Simulation summary

r²SCAN+rVV10 predicts that a polar o-phase (Pca21) ZrO$_2$ (111) film with 6 layers of metal ions and vacuum on both sides (bulk polarization along c, pristine surfaces) (remark: not checked against measurements; includes the effect of the field from its faces' net charge) has an excess normal force per unit width per face along the 7.17 Å cell edge (positive in tension) of 2.63 N/m, a surface excess stress per side of the slab, at right angles to the 7.17 Å cell axis (negative if compressive) of 2.58 N/m and a magnitude of the shear component of the excess stress per face along the 7.17 Å axis of 0.44 N/m.